| formula | space group | functional | remark | enthalpy of formation [eV per atom] | experiment |
|---|---|---|---|---|---|
| CrFe3Si4 | R3 | DFT (PBEsol) | - | -0.55 | - |
| NiBr$_2$ | P4$_2$/mnm | rev-vdW-DF2 | doubtful: a missing or small moment may come from starting with too little spin, or none | -0.53 | NiBr2 (R-3m): formation enthalpy = -50.7 kcal/mol (298 K) |